Q: What does OFR2 give for Rh substituting for Co in Zr3Co2PtAl3 [P-62m] (1 in 6) (remark: doubtful: it includes the strain energy of another functional's geometry)?
A: The substitutional energy is -0.92 eV.

Task: estimate the SevenNet-l3i5 (machine-learned potential) result for the (001) surface of Rh₄Co [C2/m, no. 12] (11.2 Å film).
Answer: surface energy 1.56 J/m2